formula, space group, system, theory, remark, result
yttrium scandium indium nitride (YSc3In2N6), P2/m, "neutral scandium vacancy (site 1 of 2), periodic cell with 24 atoms", HSE, -, theoretical widest gap near the Fermi level 1.277 eV; theoretical gap between filled and empty levels 0.000 eV; net spin moment of the cell 2.999 μB; largest spin moment on one atom 0.403 μB
barite-type SrSO4, -, "selenium incorporated on the sulfur sublattice, 25% Se doping", HSE, -, lattice constant a 8.415 Å; lattice constant b 5.484 Å; lattice constant c 6.976 Å; mean distance from the doped site to its 4 nearest neighbours 1.632 Å; change in volume per atom 2.817 %
SnP2O6F2, P-3, -, HLE17, -, mean electron effective mass 1.08 m_e
niobium silicide (Nb5Si4), P6_3/mcm, "neutral boron interstitial, Nb-rich environment, 36 atoms per supercell", r²SCAN, -, formation energy 2.06 eV
hafnium oxide (Hf3O), P6_322, "fluorine incorporated on the oxygen sublattice, sublattice concentration 1/6", HISS, -, density of states within about 0.4 eV of the Fermi level 0.363 states/eV per atom
calcium niobium oxide (Ca6NbO8), Fm-3m, -, r²SCAN, -, density of states within about 0.4 eV of the Fermi level 0.403 states/eV per atom
ReB2-type RuB2, -, -, WC, -, density of states within about 0.2 eV of the Fermi level 0.378 states/eV per atom
HfSSe, C2/m, -, r2SCAN+D3(BJ), -, volume 23.9 Å³/atom
Y-Pd-Zn-Al compound Y4PdZn2Al, R-3m, "(10-10) surface plane, slab thickness = 7.2 Å", LDA, -, theoretical band gap 0.00 eV
V4PS8, F-43m, "neutral V-on-S antisite (4-fold site), 26-atom cell", LDA, -, density of states within about 0.4 eV of the Fermi level 0.638 states/eV per atom; net spin moment of the cell 0.000 μB; largest spin moment on one atom 0.000 μB
CaY3Ag4, P4/mmm, "neutral Y interstitial, 32-atom cell", GGA-PBEsol, -, density of states within about 0.4 eV of the Fermi level 0.728 states/eV per atom
Ti-Au compound TiAu4, I4/m, "(100) surface plane, slab thickness = 9.7 Å", GGA-PBEsol, -, density of states within about 0.2 eV of the Fermi level 0.624 states/eV per atom
barium lanthanum niobium oxide (Ba2LaNbO6), C2/m, "manganese incorporated on the niobium sublattice, sublattice concentration 1/4", HLE16, -, net spin moment of the cell 2 μB; largest spin moment on one atom 3.437 μB
Y2Au2Sn, P42/mnm, -, r²SCAN, -, density of states within about 0.4 eV of the Fermi level 0.425 states/eV per atom
zircon-type HfSiO4, -, "vanadium incorporated on the silicon sublattice, sublattice concentration 1/8", PBEsol+SOC, -, "net spin moment of the cell 0.999 μB; largest spin moment on one atom 0.864 μB; largest orbital moment on one atom, in size 0.030 μB"
Ni-Al compound Ni4Al, I4/m, "(001) surface plane, slab thickness = 3.5 Å", r²SCAN, -, surface energy 2.44 J/m2
K3NaZn2Sn2, Pm, "neutral H interstitial, 32-atom cell", r2SCAN+rVV10, doubtful, net spin moment of the cell 0.250 μB; largest spin moment on one atom 0.014 μB
La2Pt2SbP, P3m1, "(11-20) surface, 8.8 Å film", GGA-PBEsol, -, surface energy 1.11 J/m2
Fe-Co-Ni compound FeCoNi6, Cmcm, -, r2SCAN+rVV10, -, density of states within about 0.4 eV of the Fermi level 0.856 states/eV per atom; spin polarisation near the Fermi level -68.93 %; largest spin moment on one atom 3.190 μB
Sc3P, Pnma, "Mg substituting for Sc (3-fold site), 1 in 24", r2SCAN-L, -, density of states within about 0.4 eV of the Fermi level 0.996 states/eV per atom
Sc-Ru-Co compound Sc2RuCo, Fm-3m, "(110) surface plane, slab thickness = 4.4 Å", r²SCAN, -, mean distance to the nearest neighbour 2.575 Å; distance between the film's outermost nuclei 2.561 Å; shortest distance between two atoms 2.568 Å
Ca-Cd-Pb compound CaCdPb, P-62m, -, r²SCAN, -, density of states within about 0.2 eV of the Fermi level 0.166 states/eV per atom
rubidium sodium zinc sulfide (RbNaZnS2), C2/c, "neutral sulfur vacancy, pure-element reservoirs, 30-atom supercell", LDA, doubtful: it includes the strain energy of another functional's geometry, formation energy 3.83 eV
VMo3S6Se2, P3m1, "neutral molybdenum vacancy (site 2 of 3), periodic cell with 36 atoms", LDA, -, density of states within about 0.4 eV of the Fermi level 0.424 states/eV per atom; spin polarisation near the Fermi level -5.84 %; net spin moment of the cell 1.823 μB; largest spin moment on one atom 0.558 μB